Calculated properties

vacuum-separated HfO₂ (011) slab containing 8 cation planes and constructed from the non-centrosymmetric orthorhombic structure (space group Pca2_1), polar along c, 1 × (2 N in place of 3 O) on each face of the 37 Å² cell
functional: one-shot HSE06 on r2SCAN+rVV10 orbitals and geometries
remark: not checked against measurements; the k-mesh can miss a band edge
electron affinity from the bulk CBM at the positive polar surface: 0.30 eV
E_vac − E_CBM(bulk) at the negative polar face: 1.46 eV